First-principles data

* In2AlN3 [Cmc21], neutral N vacancy (next to 2 Al and 2 In), 24-atom cell: DFT-PBE mean outward relaxation of the nearest neighbours around the defect 0.018 Å, largest host-atom relaxation distance 0.216 Å
* InGa3Al2N6 [Cm], neutral Al-on-Ga antisite (site 1 of 3), 36-atom cell: DFT-r2SCAN mean outward relaxation of the nearest neighbours around the defect -0.049 Å, largest host-atom relaxation distance 0.055 Å
* Si6GeC5 [P31m], neutral silicon-on-carbon antisite defect (site 2 of 2), 36-atom supercell: DFT-r2SCAN mean outward relaxation of the nearest neighbours around the defect 0.258 Å, largest host-atom relaxation distance 0.313 Å
* AgLi5AlSn [R3m], neutral Ag-on-Sn antisite, 32-atom cell: DFT-PBEsol mean outward relaxation of the nearest neighbours around the defect 0.001 Å, largest host-atom relaxation distance 0.079 Å
* GeSiC2 [P3m1], neutral vacant carbon site (next to 4 Ge), biaxially strained by -1% in the (0001) plane, cell of 32 atoms: DFT-PBEsol mean outward relaxation of the nearest neighbours around the defect -0.033 Å, largest host-atom relaxation distance 0.049 Å
* PtNiTe2 [R3m], neutral Pt vacancy, under +1.5% of biaxial strain in the (0001) plane, 28-atom cell: rev-vdW-DF2 mean outward relaxation of the nearest neighbours around the defect -0.545 Å, largest host-atom relaxation distance 0.715 Å
* Pt2SSe3 [Cm], neutral S vacancy, 36-atom cell: PBE+D3(BJ) mean outward relaxation of the nearest neighbours around the defect 0.022 Å, largest host-atom relaxation distance 0.141 Å
* Al5PAs4 [I-4], neutral vacant aluminum site (next to 4 As), 30-atom supercell: DFT-PBEsol mean outward relaxation of the nearest neighbours around the defect -0.244 Å, largest host-atom relaxation distance 0.247 Å
* HfTi5C3N3 [Pm], neutral nitrogen-on-carbon antisite defect (site 2 of 3), 24-atom supercell: DFT-PBE mean outward relaxation of the nearest neighbours around the defect 0.010 Å, largest host-atom relaxation distance 0.036 Å
* CoAl2O4 [Fd-3m], neutral aluminum-on-cobalt antisite defect, 56-atom supercell: DFT-r2SCAN mean outward relaxation of the nearest neighbours around the defect -0.151 Å, largest host-atom relaxation distance 0.151 Å
* HfGeO4 [Cmmm], neutral vacant germanium site, 24-atom supercell: DFT-PBE mean outward relaxation of the nearest neighbours around the defect 0.290 Å, largest host-atom relaxation distance 0.645 Å
* Ga5P2As3 [I-4m2], neutral vacant gallium site (next to 4 P), 30-atom supercell: DFT-PBE mean outward relaxation of the nearest neighbours around the defect -0.055 Å, largest host-atom relaxation distance 0.127 Å
* TaNbRu6 [C2/m], neutral vacant tantalum site, 32-atom supercell: DFT-r2SCAN mean outward relaxation of the nearest neighbours around the defect -0.087 Å, largest host-atom relaxation distance 0.123 Å
* NbReB4 [P-6m2], neutral Nb vacancy, 48-atom cell: DFT (LDA) mean outward relaxation of the nearest neighbours around the defect -0.014 Å, largest host-atom relaxation distance 0.054 Å
* In2AlNAs2 [Imm2], neutral vacant nitrogen site, 30-atom supercell: DFT-r2SCAN mean outward relaxation of the nearest neighbours around the defect 0.245 Å, largest host-atom relaxation distance 0.886 Å
* SnPbSe2 [P4/mmm], neutral Pb-on-Se antisite (next to 4 Pb and 2 Sn), 32-atom cell: DFT-PBEsol mean outward relaxation of the nearest neighbours around the defect 0.075 Å, largest host-atom relaxation distance 0.076 Å
* HfZr3O8 [Amm2], neutral hafnium-on-zirconium antisite defect (site 1 of 2), 24-atom supercell: DFT-PBEsol mean outward relaxation of the nearest neighbours around the defect -0.019 Å, largest host-atom relaxation distance 0.020 Å
* MgZnO2 [R3m], neutral vacant oxygen site (next to 1 Mg and 3 Zn), 28-atom supercell: DFT-PBEsol mean outward relaxation of the nearest neighbours around the defect -0.142 Å, largest host-atom relaxation distance 0.208 Å
* GeO2 [I41/amd], neutral Ge vacancy, 30-atom cell: DFT-PBE mean outward relaxation of the nearest neighbours around the defect 0.168 Å, largest host-atom relaxation distance 0.387 Å
* GeSi5N8 [Pm], neutral vacant nitrogen site (site 5 of 8), 28-atom supercell: DFT-PBE mean outward relaxation of the nearest neighbours around the defect -0.033 Å, largest host-atom relaxation distance 0.041 Å
* MgZn5S3Te3 [Pm], neutral vacant tellurium site (site 2 of 3), 24-atom supercell: DFT-r2SCAN mean outward relaxation of the nearest neighbours around the defect -0.082 Å, largest host-atom relaxation distance 0.818 Å
* MAX-phase Ti2AlN, neutral vacant titanium site, 32-atom supercell: DFT-PBEsol mean outward relaxation of the nearest neighbours around the defect 0.066 Å, largest host-atom relaxation distance 0.076 Å
* Y2Mn2O7 [Fd-3m], neutral vacant manganese site, 44-atom supercell: DFT-PBEsol mean outward relaxation of the nearest neighbours around the defect 0.182 Å, largest host-atom relaxation distance 0.224 Å
* NaCuO [I4/mmm], neutral vacant sodium site, 36-atom supercell: DFT-PBE mean outward relaxation of the nearest neighbours around the defect 0.163 Å, largest host-atom relaxation distance 0.197 Å